First-principles data

crystal, space group, theory, maximum longitudinal piezoelectric stress coefficient [C/m2], largest longitudinal piezoelectric charge coefficient [pC/N], largest shear piezoelectric modulus d [pC/N], hydrostatic d coefficient magnitude [pC/N], maximum longitudinal piezoelectric voltage coefficient [mV m/N], largest electromechanical coupling k_t² [%]
barium magnesium oxide BaMgO2, P3121, DFT-r2SCAN, 0.62, 8.0, 16.4, 0.0, 69.3, 2.5
wurtzite-derived Mg2N3P, -, DFT-r2SCAN, 2.60, 20.0, 22.1, 5.4, 113, 22.0